r2SCAN+rVV10 run on La₂ZnP (Cmcm, No. 63) (remark: metallic, and in good metals electrons carry most of the heat) finished: B/G = 2.21, P-wave velocity V_P = 4.15 km/s, sound velocity v_T (shear mode) = 2.20 km/s, average speed of sound = 2.46 km/s, θ_D = 241 K, minimum phonon thermal conductivity = 0.52 W m⁻¹ K⁻¹
r2SCAN run on LaCu₂SiP (I4mm, No. 107) (remark: metallic, and in good metals electrons carry most of the heat) finished: B/G = 1.62, P-wave velocity V_P = 5.55 km/s, sound velocity v_T (shear mode) = 3.23 km/s, average speed of sound = 3.58 km/s, θ_D = 417 K, minimum phonon thermal conductivity = 1.0 W m⁻¹ K⁻¹
r2SCAN run on Zr₃Pd₄Sb₄ (I4̄2m, No. 121) finished: B/G = 2.42, P-wave velocity V_P = 4.70 km/s, sound velocity v_T (shear mode) = 2.42 km/s, average speed of sound = 2.71 km/s, θ_D = 284 K, minimum phonon thermal conductivity = 0.66 W m⁻¹ K⁻¹
r2SCAN run on Mg₂ZnN₂ (I4/mmm, No. 139) finished: B/G = 1.91, P-wave velocity V_P = 7.19 km/s, sound velocity v_T (shear mode) = 4.00 km/s, average speed of sound = 4.45 km/s, θ_D = 581 K, minimum phonon thermal conductivity = 1.6 W m⁻¹ K⁻¹
r2SCAN run on Cu7Ag (Fmmm) (remark: metallic, and in good metals electrons carry most of the heat) finished: B/G = 3.21, P-wave velocity V_P = 4.79 km/s, sound velocity v_T (shear mode) = 2.25 km/s, average speed of sound = 2.53 km/s, θ_D = 327 K, minimum phonon thermal conductivity = 0.97 W m⁻¹ K⁻¹
r2SCAN run on Cu₂ZrSe₃ (C2/m, No. 12) finished: B/G = 2.15, P-wave velocity V_P = 3.76 km/s, sound velocity v_T (shear mode) = 2.02 km/s, average speed of sound = 2.25 km/s, θ_D = 242 K, minimum phonon thermal conductivity = 0.57 W m⁻¹ K⁻¹
r2SCAN run on ZrAuAl2 (Cmcm) (remark: metallic, and in good metals electrons carry most of the heat) finished: B/G = 2.36, P-wave velocity V_P = 5.05 km/s, sound velocity v_T (shear mode) = 2.63 km/s, average speed of sound = 2.94 km/s, θ_D = 336 K, minimum phonon thermal conductivity = 0.84 W m⁻¹ K⁻¹
r2SCAN run on Nb3SeS3 (P63/m) (remark: metallic, and in good metals electrons carry most of the heat) finished: B/G = 1.73, P-wave velocity V_P = 5.36 km/s, sound velocity v_T (shear mode) = 3.06 km/s, average speed of sound = 3.40 km/s, θ_D = 370 K, minimum phonon thermal conductivity = 0.85 W m⁻¹ K⁻¹
r2SCAN run on NiSc6Se5 (C2/m) (remark: metallic, and in good metals electrons carry most of the heat) finished: B/G = 1.41, P-wave velocity V_P = 5.34 km/s, sound velocity v_T (shear mode) = 3.22 km/s, average speed of sound = 3.56 km/s, θ_D = 388 K, minimum phonon thermal conductivity = 0.88 W m⁻¹ K⁻¹
r2SCAN run on ScNi₃CuB (P6/mmm, No. 191) (remark: metallic, and in good metals electrons carry most of the heat) finished: B/G = 2.28, P-wave velocity V_P = 6.28 km/s, sound velocity v_T (shear mode) = 3.30 km/s, average speed of sound = 3.70 km/s, θ_D = 485 K, minimum phonon thermal conductivity = 1.4 W m⁻¹ K⁻¹
r2SCAN run on Sr₆Pt₂N (P2₁/c, No. 14) (remark: metallic, and in good metals electrons carry most of the heat) finished: B/G = 2.07, P-wave velocity V_P = 3.11 km/s, sound velocity v_T (shear mode) = 1.69 km/s, average speed of sound = 1.88 km/s, θ_D = 178 K, minimum phonon thermal conductivity = 0.36 W m⁻¹ K⁻¹
r2SCAN+U run on Sr2NiO4 (Fd-3m) (remark: metallic, and in good metals electrons carry most of the heat) finished: B/G = 2.86, P-wave velocity V_P = 5.71 km/s, sound velocity v_T (shear mode) = 2.79 km/s, average speed of sound = 3.13 km/s, θ_D = 375 K, minimum phonon thermal conductivity = 1.0 W m⁻¹ K⁻¹
r2SCAN run on TaFe₄Rh (F4̄3m, No. 216) (remark: metallic, and in good metals electrons carry most of the heat) finished: B/G = 2.20, P-wave velocity V_P = 5.34 km/s, sound velocity v_T (shear mode) = 2.84 km/s, average speed of sound = 3.18 km/s, θ_D = 403 K, minimum phonon thermal conductivity = 1.1 W m⁻¹ K⁻¹
r2SCAN run on ZrCo₃B₂ (P6/mmm, No. 191) (remark: metallic, and in good metals electrons carry most of the heat) finished: B/G = 1.81, P-wave velocity V_P = 7.60 km/s, sound velocity v_T (shear mode) = 4.28 km/s, average speed of sound = 4.77 km/s, θ_D = 655 K, minimum phonon thermal conductivity = 1.9 W m⁻¹ K⁻¹
r2SCAN run on Pt₅Zn₃ (Cmmm, No. 65) (remark: metallic, and in good metals electrons carry most of the heat) finished: B/G = 3.00, P-wave velocity V_P = 4.29 km/s, sound velocity v_T (shear mode) = 2.06 km/s, average speed of sound = 2.32 km/s, θ_D = 283 K, minimum phonon thermal conductivity = 0.79 W m⁻¹ K⁻¹
r2SCAN run on Ca₂HfZrO₆ (P2₁/c, No. 14) finished: B/G = 1.71, P-wave velocity V_P = 7.15 km/s, sound velocity v_T (shear mode) = 4.10 km/s, average speed of sound = 4.55 km/s, θ_D = 580 K, minimum phonon thermal conductivity = 1.6 W m⁻¹ K⁻¹
r2SCAN run on Ti₂CrGa (P4/mmm, No. 123) (remark: metallic, and in good metals electrons carry most of the heat) finished: B/G = 1.78, P-wave velocity V_P = 6.32 km/s, sound velocity v_T (shear mode) = 3.58 km/s, average speed of sound = 3.98 km/s, θ_D = 482 K, minimum phonon thermal conductivity = 1.2 W m⁻¹ K⁻¹
r2SCAN run on Cs₂CaH₄ (I4/mmm, No. 139) finished: B/G = 1.56, P-wave velocity V_P = 3.12 km/s, sound velocity v_T (shear mode) = 1.83 km/s, average speed of sound = 2.03 km/s, θ_D = 212 K, minimum phonon thermal conductivity = 0.46 W m⁻¹ K⁻¹
r2SCAN run on SrTiTeO₆ (P3̄1c, No. 163) finished: B/G = 2.18, P-wave velocity V_P = 5.91 km/s, sound velocity v_T (shear mode) = 3.16 km/s, average speed of sound = 3.52 km/s, θ_D = 436 K, minimum phonon thermal conductivity = 1.2 W m⁻¹ K⁻¹
r2SCAN run on BiGaV₂O₈ (P3̄m1, No. 164) finished: B/G = 3.35, P-wave velocity V_P = 5.60 km/s, sound velocity v_T (shear mode) = 2.59 km/s, average speed of sound = 2.92 km/s, θ_D = 362 K, minimum phonon thermal conductivity = 1.0 W m⁻¹ K⁻¹
r2SCAN run on HfFe4Ga (F-43m) (remark: metallic, and in good metals electrons carry most of the heat) finished: B/G = 1.63, P-wave velocity V_P = 4.53 km/s, sound velocity v_T (shear mode) = 2.63 km/s, average speed of sound = 2.92 km/s, θ_D = 365 K, minimum phonon thermal conductivity = 0.96 W m⁻¹ K⁻¹
r2SCAN run on IrP₃O₉ (Cc, No. 9) finished: B/G = 1.59, P-wave velocity V_P = 5.16 km/s, sound velocity v_T (shear mode) = 3.02 km/s, average speed of sound = 3.34 km/s, θ_D = 434 K, minimum phonon thermal conductivity = 1.2 W m⁻¹ K⁻¹
r2SCAN run on LaCoNi₂Ga₄ (R3̄m, No. 166) (remark: metallic, and in good metals electrons carry most of the heat) finished: B/G = 2.00, P-wave velocity V_P = 4.84 km/s, sound velocity v_T (shear mode) = 2.65 km/s, average speed of sound = 2.95 km/s, θ_D = 349 K, minimum phonon thermal conductivity = 0.89 W m⁻¹ K⁻¹
r2SCAN run on CaRu₂GeC (Cmcm, No. 63) (remark: metallic, and in good metals electrons carry most of the heat) finished: B/G = 2.79, P-wave velocity V_P = 5.77 km/s, sound velocity v_T (shear mode) = 2.84 km/s, average speed of sound = 3.19 km/s, θ_D = 379 K, minimum phonon thermal conductivity = 1.0 W m⁻¹ K⁻¹